DFT results

MgLa₂Co₂ (100) [P4/mbm, No. 127], film 10.9 angstroms in thickness
functional: DFT (r2SCAN)
surface energy: 0.62 J/m²

Nb₈Ir [Fmmm, No. 69], neutral Nb-on-Ir antisite defect (Nb_Ir), supercell of 36 atoms
functional: DFT (r2SCAN)
mean outward shift of the defect site's first shell of neighbours: 0.032 Å
largest shift of a host atom: 0.039 Å